DFT results

We ran DFT (r2SCAN) on a Ga atom (with a share of the trapped electrons; neighbours O at 1.79, 1.91 and 2.03 Å; nearest metal Ga at 2.43 Å; 1.8 Å from the defect) at an O vacancy (charge 0; the missing O was bonded to 1 In and 2 Ga; nearest metals Ga at 1.3 Å, Ga at 1.8 Å, In at 2.4 Å, Ga at 3.3 Å and Ga at 3.6 Å) in amorphous In-Ga oxide (In:Ga = 1:5) (remark: such values missed their lab check; a learned potential made the glass) and found that its quadrupole coupling C_Q of ⁷¹Ga is -35.3 MHz and its field-gradient asymmetry η is 0.57. When a Ga atom (bonded to 4 O at 1.82 to 1.91 Å) in Ga-Zn-O in the amorphous phase (Ga:Zn at. ratio 5:1) (quenched structure 4, no defects) is calculated with r2SCAN with semicore states (remark: such values missed their lab check; a learned potential made the glass), the quadrupole coupling C_Q of ⁷¹Ga is 17.2 MHz. We ran LAK on r2SCAN geometries on a Ga atom (bonded to 4 O at 1.84 to 1.88 Å) in amorphous In-Ga oxide (In:Ga = 1:2) (defect-free, quenched sample 6) (remark: such values missed their lab check; a learned potential made the glass) and found that its quadrupole coupling C_Q of ⁷¹Ga is -18.1 MHz.